Simulation summary

Compound	Space group	Case	Method	Remark	Result
a-SiO2 with 4.1 surface OH sites per nm²	-	etch step (*O)3SiF + Cl2(g) → (*O)2SiClF + *OCl (Cl2 breaking the Si-O back bond), Si site with initial bond lengths Si-F 1.59 Å and Si-O 1.60, 1.63, 1.63 Å, breaking the 1.63 Å bond, 1.45 nm² cell	r²SCAN+rVV10	its electronic state is in doubt; one patch of a glass that a learned potential made; one site of one small amorphous model; the reference surface relaxed to a lower form; the surface is metastable, as it has a lower form	change in the cell's outward dipole (at the transition state, from the surface before the step) 0.19 e Å
H-free amorphous silicon oxycarbide (9% C) with one extra Ir atom	-	charge state q = -1, lowest-energy site per supercell, averaged over supercells	r²SCAN	this method missed its lab check; the glass is a bond-switching model	distance from Ir to its nearest atom 2.04 Å
(110) surface of ZnF2	-	ligand transfer F* + SnCl4 → Cl* + SnFCl3, which hands Cl to a top Zn atom (originally bonded to 5 F), 1.65 nm² surface cell	r²SCAN+rVV10	not checked against measurements	adsorption energy before reaction (negative if bound) -1.48 eV; reaction energy (from the separated reactants to the adsorbed products, before desorption) -1.90 eV; reaction energy (from the separated reactants to the separated products, in the surface's lowest form found) 0.07 eV
Ru(acac)2(CO)2 adsorbed on Ru(0001) precovered with 13.2 Al per nm²	-	1.59 nm² cell, acac: acetylacetonate	rev-vdW-DF2	this method missed its lab check on clean surfaces; the surface itself rearranges; the search may have missed a lower arrangement of the layer; it binds differently on the clean surface	change in adsorption energy from the clean surface (positive if weaker) -0.56 eV
wurtzite AlN	P63mc	B on Al's site next to a vacancy of N, net spin 1 μB at charge -2 and 0 μB at charge -3, in a metastable form at charge -2	HSE06	it has rearranged away from the named sites; one charge is never the lowest (negative U); the same atoms are lower as another defect; such values missed their lab check	relaxation energy (charge -2, from the geometry of charge -3) 0.91 eV; Huang Rhys factor (charge -2, from the geometry of charge -3) 20; effective phonon energy (charge -2, along the -2/-3 configuration coordinate) 39 meV; relaxation energy (charge -3, from the geometry of charge -2) 0.93 eV; Huang Rhys factor (charge -3, from the geometry of charge -2) 19; effective phonon energy (charge -3, along the -2/-3 configuration coordinate) 42 meV
titanium aluminum carbide Ti2AlC	P6_3/mmc, no. 194	indium interstitial migration	r²SCAN	-	magnetic moment of In (in the lowest state) 0 μB; relaxation volume (in the lowest state) 16.4 Å³; shortest In-Ti distance (in the lowest state) 2.89 Å; shortest In-Al distance (in the lowest state) 3.05 Å
the reaction RhH(PF3)4(g) + 9/2 O3(g) → Rh(s) + 4 POF3(g) + 9/2 O2(g) + 1/2 H2O(g)	-	-	ωB97M-V with measured sublimation enthalpies	this method missed its lab check	reaction enthalpy at 298 K -19.83 eV
Si(111):H (one H per top Si atom) after exchange of 5.2 H per nm² for F	-	one impact of a neutral 25 eV Ar atom, normally incident, aimed 1.28 Å from F at height 1.6 Å and 1.25 Å from Si at depth 0.1 Å, substrate temperature 0 K, depths relative to the highest substrate atom, negative above it	r²SCAN molecular dynamics	one trajectory, not a mean	gain in potential energy (at 1.2 fs) -0.01 eV; gain in potential energy (at 7.1 fs) 0.09 eV; gain in potential energy (at 13 fs) 1.03 eV; gain in potential energy (at 19 fs) 4.00 eV; gain in potential energy (at 21.5 fs) 4.59 eV; gain in potential energy (at 25.5 fs) 3.51 eV
TiN(111), with a full layer of NH in the places of the next N	-	N atom (in C7H13N2Ti; bonded to 2 C and Ti; accepting an H bond from N) of the adsorbed product of the step N-Ti(C5H5)(NMe2)2* + NH3 → N-Ti(C5H5)(NH2)(NMe2)* + HNMe2 (earlier: TiCp(NMe2)3 binds at N-H and loses NMe2 as HNMe2), coverage 1.08 per nm²	r²SCAN ΔSCF on r²SCAN+rVV10 geometries	not checked against measurements; an idealized termination; the product may have lower forms; the hole is probably overscreened in this small cell	core-level N 1s binding-energy shift (relative to N bonded to 2 C and Ti in gaseous TiCp(NMe2)3, after adding the adsorbate-free surface's work function) -1.89 eV; final-state (screening) part of the N 1s shift (relative to N bonded to 2 C and Ti in gaseous TiCp(NMe2)3, after adding the adsorbate-free surface's work function) -1.56 eV
amorphous SiOCN with 11% H (modelled as Si40O40N18C10H14)	-	reaction Si-O + HBr → Si-Br + H-O of one molecule with one Si-O bond, at one 1.64 Å bond picked as typical, with the attacked Si bonded to 2 O and 2 C, and the leaving O to 2 Si at an angle of 120° to the bond	rev-vdW-DF2 on r²SCAN+rVV10 geometries	barely checked against measurements; the glass is a bond-switching model; probably about 0.2 eV too low, to judge by coupled cluster on molecules; a higher saddle may lie on the way	transition-state energy (relative to the free gas and the empty glass) 1.98 eV; activation barrier (from the molecule's lowest state beside the bond) 0.97 eV
amorphous In-Ga oxide (In:Ga = 1:1)	-	O atom (neighbours In at 2.04 Å (which has 3 O), In at 2.07 Å (5 O), In at 2.10 Å (6 O); 2.98 Å from the defect) at an O vacancy with one H 3.2 Å away (charge 0; as H on metal; the missing O was bonded to 1 In and 2 Ga; the metals nearest to the vacant site are In at 1.6 Å, Ga at 2.0 Å, Ga at 2.7 Å, Ga at 3.5 Å and In at 3.7 Å)	HSE06 on r²SCAN geometries	a learned potential made the glass; this form is never the stable one in HSE06	net s spin on the atom (in its PAW sphere) 0.005 electrons; net p spin on the atom (in its PAW sphere) 0.061 electrons
near-interface Si vacancy in Si3N4/Si(111)	-	0.7 Å into Si from interface 1, site bonded to 1 N and 3 Si	TASK	one site in one model; a nearby site is lower; a lower state of another sort isn't counted; the same calculation in HSE06 missed its lab check	transition level above valence band of Si (0/-1) 0.59 eV